compound & functional & remark & work of separation [J/m²] \\
\hline
NbSi2(0001)/KNdS2(0001) & r2SCAN+rVV10 & this method failed a lab check: work of separation & 0.28 \\